r2SCAN+rVV10 run on amorphous ZrO2-TeO2 (50 mol% TeO2, balance ZrO2) (remark: a learned potential made the glass) finished: constant-volume specific heat (harmonic approximation, 500 K) = 0.475 J/g·K, constant-volume specific heat (harmonic approximation, 600 K) = 0.490 J/g·K
r2SCAN run on amorphous Co74P18Nb8 (remark: a learned potential made the glass) finished: constant-volume specific heat (harmonic approximation, 500 K) = 0.424 J/g·K, constant-volume specific heat (harmonic approximation, 600 K) = 0.429 J/g·K
r2SCAN+rVV10 run on amorphous Si25Te75 (remark: a learned potential made the glass) finished: constant-volume specific heat (harmonic approximation, 500 K) = 0.237 J/g·K, constant-volume specific heat (harmonic approximation, 600 K) = 0.239 J/g·K
r2SCAN+rVV10 run on amorphous Si69Mg31 oxynitride with 25% N (remark: a learned potential made the glass) finished: constant-volume specific heat (harmonic approximation, 100 K) = 0.249 J/g·K, constant-volume specific heat (harmonic approximation, 150 K) = 0.415 J/g·K, constant-volume specific heat (harmonic approximation, 200 K) = 0.556 J/g·K, constant-volume specific heat (harmonic approximation, 250 K) = 0.672 J/g·K, constant-volume specific heat (harmonic approximation, 300 K) = 0.767 J/g·K, constant-volume specific heat (harmonic approximation, 400 K) = 0.907 J/g·K
r2SCAN+rVV10 run on amorphous S40As37Ga23 (remark: a learned potential made the glass) finished: constant-volume specific heat (harmonic approximation, 100 K) = 0.249 J/g·K, constant-volume specific heat (harmonic approximation, 150 K) = 0.323 J/g·K, constant-volume specific heat (harmonic approximation, 200 K) = 0.364 J/g·K, constant-volume specific heat (harmonic approximation, 250 K) = 0.388 J/g·K, constant-volume specific heat (harmonic approximation, 300 K) = 0.402 J/g·K, constant-volume specific heat (harmonic approximation, 400 K) = 0.418 J/g·K
r2SCAN+rVV10 run on amorphous ZnO-In2O3-SnO2 (22.7 mol% In2O3 and 9.8 mol% SnO2, balance ZnO) (remark: a learned potential made the glass) finished: constant-volume specific heat (harmonic approximation, 100 K) = 0.196 J/g·K, constant-volume specific heat (harmonic approximation, 150 K) = 0.280 J/g·K, constant-volume specific heat (harmonic approximation, 200 K) = 0.342 J/g·K, constant-volume specific heat (harmonic approximation, 250 K) = 0.387 J/g·K, constant-volume specific heat (harmonic approximation, 300 K) = 0.419 J/g·K, constant-volume specific heat (harmonic approximation, 400 K) = 0.457 J/g·K
r2SCAN+rVV10 run on amorphous SiO2-Al2O3-Y2O3 (molar ratio 64.9:21.6:13.5) (remark: a learned potential made the glass) finished: constant-volume specific heat (harmonic approximation, 500 K) = 0.825 J/g·K, constant-volume specific heat (harmonic approximation, 600 K) = 0.871 J/g·K
r2SCAN run on amorphous Co67B16Si12Fe5 (remark: a learned potential made the glass) finished: constant-volume specific heat (harmonic approximation, 100 K) = 0.228 J/g·K, constant-volume specific heat (harmonic approximation, 150 K) = 0.328 J/g·K, constant-volume specific heat (harmonic approximation, 200 K) = 0.389 J/g·K, constant-volume specific heat (harmonic approximation, 250 K) = 0.428 J/g·K, constant-volume specific heat (harmonic approximation, 300 K) = 0.453 J/g·K, constant-volume specific heat (harmonic approximation, 400 K) = 0.482 J/g·K
r2SCAN+rVV10 run on amorphous Si0.57Sr0.35Al0.08O0.87N0.49 (remark: a learned potential made the glass) finished: constant-volume specific heat (harmonic approximation, 100 K) = 0.225 J/g·K, constant-volume specific heat (harmonic approximation, 150 K) = 0.334 J/g·K, constant-volume specific heat (harmonic approximation, 200 K) = 0.423 J/g·K, constant-volume specific heat (harmonic approximation, 250 K) = 0.497 J/g·K, constant-volume specific heat (harmonic approximation, 300 K) = 0.556 J/g·K, constant-volume specific heat (harmonic approximation, 400 K) = 0.643 J/g·K
r2SCAN+rVV10 run on amorphous N40O20Si40 (remark: a learned potential made the glass) finished: constant-volume specific heat (harmonic approximation, 100 K) = 0.179 J/g·K, constant-volume specific heat (harmonic approximation, 150 K) = 0.331 J/g·K, constant-volume specific heat (harmonic approximation, 200 K) = 0.470 J/g·K, constant-volume specific heat (harmonic approximation, 250 K) = 0.592 J/g·K, constant-volume specific heat (harmonic approximation, 300 K) = 0.697 J/g·K, constant-volume specific heat (harmonic approximation, 400 K) = 0.854 J/g·K
r2SCAN+rVV10 run on amorphous HfO2-Y2O3 (molar ratio 91.9:8.1) (remark: a learned potential made the glass) finished: constant-volume specific heat (harmonic approximation, 500 K) = 0.334 J/g·K, constant-volume specific heat (harmonic approximation, 600 K) = 0.344 J/g·K
r2SCAN+rVV10 run on amorphous Al62B32Mg6 oxide (remark: a learned potential made the glass) finished: constant-volume specific heat (harmonic approximation, 100 K) = 0.252 J/g·K, constant-volume specific heat (harmonic approximation, 150 K) = 0.427 J/g·K, constant-volume specific heat (harmonic approximation, 200 K) = 0.582 J/g·K, constant-volume specific heat (harmonic approximation, 250 K) = 0.712 J/g·K, constant-volume specific heat (harmonic approximation, 300 K) = 0.819 J/g·K, constant-volume specific heat (harmonic approximation, 400 K) = 0.976 J/g·K
r2SCAN+rVV10 run on amorphous Te61Se15Sb14Si10 (remark: a learned potential made the glass) finished: constant-volume specific heat (harmonic approximation, 500 K) = 0.224 J/g·K, constant-volume specific heat (harmonic approximation, 600 K) = 0.225 J/g·K
r2SCAN run on amorphous Mo55Ni17Ti17Co11 (remark: a learned potential made the glass; some cells are partly ordered) finished: constant-volume specific heat (harmonic approximation, 100 K) = 0.194 J/g·K, constant-volume specific heat (harmonic approximation, 150 K) = 0.251 J/g·K, constant-volume specific heat (harmonic approximation, 200 K) = 0.279 J/g·K, constant-volume specific heat (harmonic approximation, 250 K) = 0.293 J/g·K, constant-volume specific heat (harmonic approximation, 300 K) = 0.302 J/g·K, constant-volume specific heat (harmonic approximation, 400 K) = 0.310 J/g·K
r2SCAN run on amorphous Fe58Co28Zr14 (remark: a learned potential made the glass; some cells are partly ordered) finished: constant-volume specific heat (harmonic approximation, 500 K) = 0.394 J/g·K, constant-volume specific heat (harmonic approximation, 600 K) = 0.397 J/g·K
r2SCAN+rVV10 run on amorphous La57Ta37Ba6 oxide (remark: a learned potential made the glass) finished: constant-volume specific heat (harmonic approximation, 500 K) = 0.351 J/g·K, constant-volume specific heat (harmonic approximation, 600 K) = 0.361 J/g·K
r2SCAN+rVV10 run on amorphous In70Zn20Sn10 oxide (remark: a learned potential made the glass) finished: constant-volume specific heat (harmonic approximation, 500 K) = 0.434 J/g·K, constant-volume specific heat (harmonic approximation, 600 K) = 0.446 J/g·K
r2SCAN+rVV10 run on amorphous Al2O3-B2O3-Li2O-SiO2 (molar ratio 74.3:9.5:6.7:9.5) (remark: a learned potential made the glass) finished: constant-volume specific heat (harmonic approximation, 500 K) = 1.06 J/g·K, constant-volume specific heat (harmonic approximation, 600 K) = 1.12 J/g·K
r2SCAN+rVV10 run on amorphous Ta2O5-La2O3 (molar ratio 89:11) (remark: a learned potential made the glass) finished: constant-volume specific heat (harmonic approximation, 100 K) = 0.131 J/g·K, constant-volume specific heat (harmonic approximation, 150 K) = 0.189 J/g·K, constant-volume specific heat (harmonic approximation, 200 K) = 0.234 J/g·K, constant-volume specific heat (harmonic approximation, 250 K) = 0.267 J/g·K, constant-volume specific heat (harmonic approximation, 300 K) = 0.293 J/g·K, constant-volume specific heat (harmonic approximation, 400 K) = 0.327 J/g·K
r2SCAN+rVV10 run on amorphous Te46Se29Ge15As10 (remark: a learned potential made the glass) finished: constant-volume specific heat (harmonic approximation, 500 K) = 0.246 J/g·K, constant-volume specific heat (harmonic approximation, 600 K) = 0.247 J/g·K
r2SCAN+rVV10 run on amorphous Sb48Te29Se23 (remark: a learned potential made the glass) finished: constant-volume specific heat (harmonic approximation, 500 K) = 0.218 J/g·K, constant-volume specific heat (harmonic approximation, 600 K) = 0.218 J/g·K
r2SCAN+rVV10 run on amorphous SiO2-Y2O3 (molar ratio 94.2:5.8) (remark: a learned potential made the glass; the cells have voids) finished: constant-volume specific heat (harmonic approximation, 100 K) = 0.252 J/g·K, constant-volume specific heat (harmonic approximation, 150 K) = 0.389 J/g·K, constant-volume specific heat (harmonic approximation, 200 K) = 0.504 J/g·K, constant-volume specific heat (harmonic approximation, 250 K) = 0.600 J/g·K, constant-volume specific heat (harmonic approximation, 300 K) = 0.680 J/g·K, constant-volume specific heat (harmonic approximation, 400 K) = 0.802 J/g·K
r2SCAN run on amorphous Al75Y13.3Ni11.7 (remark: a learned potential made the glass) finished: constant-volume specific heat (harmonic approximation, 500 K) = 0.618 J/g·K, constant-volume specific heat (harmonic approximation, 600 K) = 0.625 J/g·K
r2SCAN+rVV10 run on amorphous HfO2-SiO2-La2O3 (molar ratio 56.5:34.8:8.7) (remark: a learned potential made the glass) finished: constant-volume specific heat (harmonic approximation, 500 K) = 0.405 J/g·K, constant-volume specific heat (harmonic approximation, 600 K) = 0.422 J/g·K